DFT (r2SCAN) gives intermetallic Y$_{3}$CuAl$_{3}$Sn$_{2}$ [P$\bar{6}$2m] a shear modulus of 47.1 GPa, a Young's modulus of 118 GPa, a Poisson ratio of 0.25, a density of 5.49 g/cm³, a hydrostatic bulk modulus of 77.9 GPa and a universal anisotropy index of 0.51.
r2SCAN+U predicts that MnO(PO$_{4}$) [C2/c] has an electrons per atom (filled shells, Mn 3d) of 4.7, a band centre from the valence band top (filled shells, Mn 3d) of -4.29 eV, an electrons per atom (filled shells, P 3p) of 1.0, a band centre from the valence band top (filled shells, P 3p) of -5.05 eV, an electrons per atom (filled shells, O 2p) of 4.9 and a band centre from the valence band top (filled shells, O 2p) of -2.96 eV.